DFT results

Q: What does r²SCAN+rVV10 give for glassy 34.2In2O3-65.8SnO2 (mol%) (remark: a learned potential made the glass)?
A: The ρ is 6.81 g/cc.